DFT results

Mg3IrZn8 (R3m) | r²SCAN | intraband plasma frequency 3.62 eV | rms band velocity at the Fermi level 5.95 ×10⁵ m/s | ρ·λ 24.4 ×10⁻¹⁶ Ω m² | lowest plasma frequency ωp 3.55 eV | maximum Drude plasma frequency 3.75 eV | figure of merit ρλ along the optimal transport axis 20.7 ×10⁻¹⁶ Ω m²
Ga4Co5Cr (P4/mmm) | r²SCAN | intraband plasma frequency 3.29 eV | rms band velocity at the Fermi level 3.51 ×10⁵ m/s | ρ·λ 18.8 ×10⁻¹⁶ Ω m² | lowest plasma frequency ωp 2.47 eV | maximum Drude plasma frequency 3.63 eV | figure of merit ρλ along the optimal transport axis 15.8 ×10⁻¹⁶ Ω m²
InZn2Ca4 (R-3m) | r²SCAN | intraband plasma frequency 3.20 eV | rms band velocity at the Fermi level 3.96 ×10⁵ m/s | ρ·λ 21.9 ×10⁻¹⁶ Ω m² | lowest plasma frequency ωp 3.09 eV | maximum Drude plasma frequency 3.40 eV | figure of merit ρλ along the optimal transport axis 21.8 ×10⁻¹⁶ Ω m²
GaNi3Sc2 (P63/mmc) | r²SCAN | intraband plasma frequency 3.34 eV | rms band velocity at the Fermi level 3.14 ×10⁵ m/s | ρ·λ 14.6 ×10⁻¹⁶ Ω m² | lowest plasma frequency ωp 2.84 eV | maximum Drude plasma frequency 4.15 eV | figure of merit ρλ along the optimal transport axis 9.56 ×10⁻¹⁶ Ω m²
Mg2ZrPt5 (I4/mmm) | r²SCAN | intraband plasma frequency 4.22 eV | rms band velocity at the Fermi level 5.78 ×10⁵ m/s | ρ·λ 16.9 ×10⁻¹⁶ Ω m² | lowest plasma frequency ωp 4.05 eV | maximum Drude plasma frequency 4.31 eV | figure of merit ρλ along the optimal transport axis 16.1 ×10⁻¹⁶ Ω m²
Sc5LaSb6 (C2/m) | r2SCAN+rVV10 | intraband plasma frequency 2.41 eV | rms band velocity at the Fermi level 6.50 ×10⁵ m/s | ρ·λ 56.0 ×10⁻¹⁶ Ω m² | lowest plasma frequency ωp 2.35 eV | maximum Drude plasma frequency 2.46 eV | figure of merit ρλ along the optimal transport axis 53.7 ×10⁻¹⁶ Ω m²
CoScSb (P-62m) | r²SCAN | intraband plasma frequency 1.34 eV | rms band velocity at the Fermi level 2.71 ×10⁵ m/s | ρ·λ 77.0 ×10⁻¹⁶ Ω m² | lowest plasma frequency ωp 1.22 eV | maximum Drude plasma frequency 1.55 eV | figure of merit ρλ along the optimal transport axis 60.6 ×10⁻¹⁶ Ω m²
IrRhFeV (I-4m2) | r²SCAN | intraband plasma frequency 4.72 eV | rms band velocity at the Fermi level 3.97 ×10⁵ m/s | ρ·λ 9.18 ×10⁻¹⁶ Ω m² | lowest plasma frequency ωp 4.63 eV | maximum Drude plasma frequency 4.89 eV | figure of merit ρλ along the optimal transport axis 8.62 ×10⁻¹⁶ Ω m²